Computed values

a-InGaZnO₄ at a low density of 5.24 g/cm³, Ga atom (neighbours O at 1.79, 1.81 and 1.85 Å; H at 1.69 Å; nearest metal Ga at 3.02 Å; 1.69 Å from the defect) at an O vacancy holding one H (charge -1; as H on metal; the missing O was bonded to 2 Ga and 1 Zn; nearest metals Ga at 1.7 Å, Ga at 1.8 Å, Zn at 3.1 Å, Zn at 3.3 Å and In at 3.4 Å) / HSE06 on r2SCAN geometries (remark: such values missed their lab check; a learned potential made the glass; metals trap two of the electrons, and in HSE06 such forms are almost never as stable as charge +1) / quadrupole coupling C_Q of ⁷¹Ga: -16.1 MHz / field-gradient asymmetry η: 0.76